We ran transition-state theory on optB88-vdW//r²SCAN+rVV10 on the reaction C6H4N3* + H2O → benzotriazole + OH* at a full inhibitor layer of benzotriazole (bound by benzotriazole + OH* → C6H4N3* + H2O; 2.1 per nm²) on a-SiO₂ with a surface OH coverage of 4.1 per nm² (supercell area 1.45 nm², p_gas = 10 Pa) (remark: r2SCAN+rVV10 missed its lab check on layers' densities and losses; one patch of a glass that a learned potential made; the slab has a lower form) and found that its Arrhenius activation energy for product desorption into the gas phase at 250 °C is 0.80 eV and its log10[k_des(product) (s⁻¹)] at 250 °C is 9.2.